amorphous In-Zn mixed oxide with a molar In-to-Zn ratio of 1:3, O atom (bonded to 2 In and 2 Zn; 3.87 Å from the defect) at interstitial H (charge +1; as a hydroxyl; nearest metals Zn at 2.3 Å, Zn at 2.3 Å, Zn at 2.5 Å, Zn at 2.5 Å and In at 2.6 Å) by DFT (r2SCAN) (remark: not checked against measurements; a learned potential made the glass; without the cell's charged background, about 0.2 eV higher per unit of positive charge; with the core hole its sign may differ) -> initial-state O 1s binding energy relative to the average for oxygen in the defect-free film 0.13 eV, O 1s binding energy shift in the initial-state approximation, relative to the same atom without the defect 0.04 eV
amorphous In-Ga mixed oxide with a molar In-to-Ga ratio of 2:1, O atom (bonded to 4 In; 2.84 Å from the defect) at an O vacancy holding one H (charge -1; as H on metal; the missing O was bonded to 2 In and 1 Ga; nearest metals In at 1.8 Å, In at 2.2 Å, Ga at 2.9 Å, Ga at 3.2 Å and Ga at 3.2 Å) by HSE06 on r2SCAN geometries (remark: such values missed their lab check; a learned potential made the glass; it may ionize in a larger cell; metals trap two of the electrons, and in HSE06 such forms are almost never as stable as charge +1) -> C_Q (e²qQ/h) of ¹⁷O 2.10 MHz
the reaction Ni(acac)* + H* → Ni* + Hacac* on Al/Ni-terminated NiAl(110), Hacac: acetylacetone (enol), acac: acetylacetonate by rev-vdW-DF2 (remark: this method missed its lab check; the saddle is only one stage's, and another may be higher; DFT didn't follow the whole path) -> energy barrier measured from the isolated adsorbed reactants 1.52 eV
isolated neutral Pd–Cd atom pair, lowest electronic state found, relative to the separate atoms by scalar-relativistic PBE0 (remark: not checked against measurements) -> interaction energy at a separation of 1.4 Å 44.29 eV, interaction energy at a separation of 1.5 Å 28.40 eV, interaction energy at a separation of 1.6 Å 17.85 eV, interaction energy at a separation of 1.8 Å 6.393 eV, interaction energy at a separation of 2 Å 1.609 eV, interaction energy at a separation of 2.2 Å -0.251 eV
monoclinic AuAl in P2$_1$/m, Au$_\text{i}$, cell with β = 92° by DFT (PBEsol) (remark: not checked against measurements) -> defect formation energy (effective), E$_f$^eff, for the on-stoichiometry crystal at 300 °C 1.65 eV
Si(100)-2×1:H, with a single H on every dimer atom, reaction Si-H* + GeH4 → Si-GeH3* + H2, 1.18 nm² cell, gas at 10 Pa by transition-state theory on rev-vdW-DF2//r2SCAN+rVV10 (remark: this method missed its lab check on sticking probabilities; a lower path may exist; with estimated vibrations) -> log10(k/s⁻¹) from the adsorbed state at 250 °C -7.5
bare W(110), trichloro(cyclopentadienyl)hafnium adsorbed on a full inhibitor layer of acetylacetone (enol) (bound by Hacac → C5H7O2* + ½ H2; 2.7 per nm²), less one molecule per cell,, 1.48 nm² cell by rev-vdW-DF2//r2SCAN+rVV10 (remark: not checked against measurements) -> E$_{ads}$ of the molecule (negative = bound) -2.18 eV
a-HfO$_2$ with an OH site density of 6.7 sites/nm², reaction HfI4 → HfI4* (between the inhibitors) at a full inhibitor layer of (dimethylamino)trimethylsilane (bound by SiMe3(NMe2) + H* → SiC3H9* + C2H7N; 2.5 per nm²), less one molecule per cell,, 1.19 nm² cell by HSE06-D3(BJ)//r2SCAN+rVV10 (remark: not checked against measurements; one patch of a glass that a learned potential made) -> reaction energy from the separated reactants to the adsorbed products -2.76 eV